Computed values

Compound	System	Theory	Remark	E(-1/-2) − EV in terms of the 4H-SiC valence band edge [eV]	E(-2/-3) − EV in terms of the 4H-SiC valence band edge [eV]
V_Si near the interface of SiO2 on the 4H polytype of SiC, (11-20) face	in 4H-SiC, 3.8 Å from interface 1, site coordinated by 4 C	DFT-r2SCAN	one site in one model; the same calculation in HSE06 missed its lab check	2.02	2.52